W-site Ir in scheelite-type barium tungsten oxide (1/4 substitution) was studied in HSE06 (remark: doubtful), where its theoretical max. energy gap near E<sub>F</sub> equals 1.835 eV. Within r2SCAN+rVV10, a neutral Mo self-interstitial in ordered W<sub>0.25</sub>Mo<sub>0.75</sub>Se<sub>2</sub> (space group Imm2) (24 atoms per supercell) is found to have a theoretical energy gap between occupied and unoccupied states of 0.000 eV and a theoretical max. energy gap near E<sub>F</sub> of 0.212 eV. Within r2SCAN, Li2SiS3 (space group Cc) is found to have a volume per atom of 19 Å^3/atom. Al-site Pb in LaYAgAl (space group P4mm) (1/8 substitution) was studied in HSE06, where its density of states N(E) averaged over approximately E<sub>F</sub> ± 0.4 eV equals 0.533 states/eV per atom. Ga<sub>12</sub>Al<sub>6</sub>O<sub>2</sub>N<sub>13</sub>As<sub>3</sub> (space group Cm) (closely spaced dopants) was studied in PBEsol (remark: doubtful: the cells may differ in a second way, such as a distortion that only some of them made, so their differences needn't come from the stated change), where its energy change ΔE on forming the pair from isolated defects equals -0.927 eV. Within GAM, the (11-20) surface of Ru5Ni3 (space group P-6m2) (5.3 Å film) is found to have a density of states N(E) averaged over approximately E<sub>F</sub> ± 0.2 eV of 1.821 states/eV per atom. the Ni<sub>6</sub>Zn<sub>2</sub>N(111) surface (space group Fm-3m) (8.3 Å thick film) was studied in PBEsol+DMFT, where its largest lasting magnetic moment of any d shell in the paramagnetic regime equals 0.164 μB, its maximum instantaneous local moment of a d shell equals 1.033 μB and its mass enhancement m*/m equals 1.655. ordered Cd<sub>0.6</sub>Hg<sub>0.4</sub>Se (space group R3m) was studied in HSEsol, where its theoretical bandgap energy equals 0.5 eV. The neutral Mo vacancy in Zr<sub>2</sub>MoSi<sub>2</sub> (space group P4/mbm) (vs. pure elements, 30 atoms/cell) was studied in SevenNet-0 (machine-learned potential), where its formation enthalpy equals 1.7 eV. Within rVV10, a freestanding sheet of MgCd<sub>2</sub>Cl<sub>6</sub> (space group C2/m) (number of layers: 3) is found to have a cleavage energy E<sub>cl</sub> of 0.3 J/m^2. IrSb (space group P6<sub>3</sub>/mmc) was studied in PBEsol, where its density of states N(E) averaged over approximately E<sub>F</sub> ± 0.2 eV equals 0.477 states/eV per atom and its mean carrier speed at the Fermi energy equals 7.464 10⁵ m/s. A neutral B interstitial defect in ZrMnRh<sub>2</sub> (space group P4/mmm) (vs. pure elements, 32 atoms/cell) was studied in r2SCAN (remark: not the ground state), where its formation enthalpy equals 0.4 eV. Within HSE06, B-site Si in AlBNP (space group P3m1) (1/9 substitution) is found to have a theoretical max. energy gap near E<sub>F</sub> of 1.910 eV and a theoretical energy gap between occupied and unoccupied states of 0.000 eV. Within PBEsol, the Ti<sub>2</sub>Co<sub>6</sub>B(111) surface (space group Fm-3m) (16.7 Å thick film) is found to have a magnetic moment of 0.1 μ_B/atom. The neutral Se vacancy (site 1 of 2) in KSe (dipotassium diselenide) (space group P-62m) (supercell size: 36 atoms, chemical potential limit: K-rich) was studied in PET-OMat-S+D3(BJ) (machine-learned potential), where its formation enthalpy equals -1.1 eV. Within r2SCAN, Mg<sub>4</sub>Ag<sub>3</sub>Ga (space group P4/mmm) is found to have a length of lattice vector a of 3.335 Å, a unit cell dimension c of 13.06 Å, a density of 5.611 g cm⁻³, an average nearest-neighbor distance of 2.865 Å and a mean nearest-neighbour (NN) distance of gallium for a coordination number of 8 of 2.881 Å. Mo-site Sb (site 3 of 3) in W<sub>3</sub>Mo<sub>3</sub>Cr<sub>2</sub>N<sub>8</sub> (space group P3m1) (doped with 11.1% antimony) was studied in r2SCAN (remark: doubtful: the cells may be in different spin or electronic states, so their differences needn't come from the stated change), where its density of states N(E) averaged over approximately E<sub>F</sub> ± 0.4 eV equals 0.338 states/eV per atom, its spin polarization ratio near the Fermi energy equals -14.00 %, its total spin magnetic moment of the cell equals 5.213 μB and its maximum local spin moment equals 2.146 μB. Within HSE12, Ga2TeS (space group P2/m) is found to have a theoretical bandgap energy of 1.6 eV. Within HISS, ZrAu<sub>2</sub> (space group I4/mmm) is found to have a density of states N(E) averaged over approximately E<sub>F</sub> ± 0.2 eV of 0.374 states/eV per atom and a mean carrier speed at the Fermi energy of 2.557 10⁵ m/s. Mg<sub>3</sub>Ir<sub>2</sub>RhIn<sub>3</sub> (space group P-62m) was studied in PBEsol (remark: without LO-TO splitting), where its maximum zone-center phonon frequency (no LO-TO splitting) equals 270 cm-1. the W<sub>3</sub>Cr(110) surface (space group Fm-3m) (8.7 Å thick film) was studied in PBEsol, where its work function φ equals 4.9 eV. Within revM11, Ag2CdSiSeTe3 (space group Cm) is found to have a theoretical bandgap energy of 5.3 eV. Te-site Sb in Cd<sub>2</sub>HgSe<sub>2</sub>Te (space group P3m1) (1/4 substitution) was studied in HSE06 (remark: doubtful), where its total spin magnetic moment of the cell equals 0.000 μB and its maximum local spin moment equals 0.000 μB. Within PBEsol+D3(BJ), the neutral Mg vacancy (site 3 of 4) in ordered Mg<sub>0.8</sub>Cd<sub>0.2</sub>Te (space group Cm) (vs. pure elements, 30 atoms/cell) (remark: doubtful: it includes the strain energy of another functional's geometry) is found to have a formation enthalpy of 4.3 eV.